compound; space group; case; method; remark; result
lanthanum lutetium oxide (La3LuO6); P3m1; (11-20) surface plane, film thickness 3.9 Å; PBE; -; electron affinity χ 1.53 eV
Al2PAs; P-4m2; neutral As vacancy, 32-atom cell; PBE+D3(BJ); -; "theoretical width of the largest electronic gap close to EF 0.351 eV; theoretical occupied-unoccupied gap 0.000 eV"
Fe-Co-Ni compound Fe2CoNi; P4/mmm; (110) surface plane, film thickness 4.1 Å; PBEsol; -; net magnetization 2.06 μ_B/atom
ordered WSi1.5Ge0.5; Amm2; V_Ge^{×}, 36-atom supercell, elemental reference states; r²SCAN; -; E_f 1.80 eV
yttrium aluminum indium nitride (YAl2InN4); Cmmm; -; PBE; -; "density 5.620 g cm⁻³; mean NN distance 2.240 Å; a-axis lattice constant 6.376 Å; length of lattice vector b 8.991 Å; c lattice constant 3.234 Å; mean nearest-neighbour (NN) distance of aluminum for a coordination number of 6 2.263 Å"
Co-Ag-Al compound Co2Ag2Al3; Cm; (010) surface plane, film thickness 4.3 Å; SCAN; -; E_vac − EF 4.23 eV
RhPb2; I4/mcm; (101) surface, 11.0 Å film; PBEsol; -; "mean NN distance 2.781 Å; film thickness (nucleus to nucleus) 9.417 Å; minimum interatomic distance 2.677 Å"
Ta3CN2; Cm; P_N (site 1 of 2), 1/12 substitution; PBEsol; -; "a-axis lattice constant 7.742 Å; length of lattice vector b 2.984 Å; c lattice constant 5.916 Å; ⟨d⟩ from the doped site to its 6 NNs 2.356 Å; ΔV/V (per-atom volumes) 2.700 %"
ferruccite (NaBF4); Cmcm; (001) surface, 3.5 Å film; PBE+D3(BJ); -; VBM depth below vacuum 9.06 eV
RuNi2Si6; P-3m1; -; r²SCAN; -; density of states within about 0.4 eV of the Fermi energy 0.255 states/eV per atom
GeSb2Se4; -; Bi_Sb (site 2 of 2) in a sheet, 1/8 substitution; rev-vdW-DF2; -; "a-axis lattice constant 3.999 Å; geometric thickness (center to center of the outermost atoms) 10.55 Å; ⟨d⟩ from the doped site to its 6 NNs 2.950 Å; ΔA_atom/A_atom 0.547 %"
potassium hydrosulfide (KHS); P21/m; (110) surface plane, film thickness 9.5 Å; HSE06; -; VBM depth below vacuum 5.36 eV
6H-zinc sulfide; -; (10-10) surface plane, film thickness 4.4 Å; PBE; -; surface energy σ 0.73 J/m2
cesium platinum carbide (Cs2PtC2); P-3m1; (11-20) surface plane, film thickness 8.6 Å; PBE; -; theoretical Eg 0.44 eV
Lu-Pd-Pb compound Lu2Pd2Pb; P4/mbm; (100) surface plane, film thickness 3.8 Å; PBEsol; -; E_vac − EF 3.67 eV
iron arsenide (FeAs4); C2/c; (001) surface plane, film thickness 8.9 Å; PBE; doubtful; E_vac − EF 4.82 eV